Neutral Zn on the Hf site (Zn$_{\mathrm{Hf}}$) in tetragonal HfZnGa$_6$ (space group #123) (32-atom simulation cell, with respect to the elemental phases) was studied in DFT-PBEsol, where its defect formation energy equals 2.07 eV.